ωB97M-V//ωB97X-D3(BJ) gives gaseous CH3C(CH2)(CH3)CHO (remark: not checked against measurements) an adiabatic ionization energy (rearranged cation) of 6.64 eV.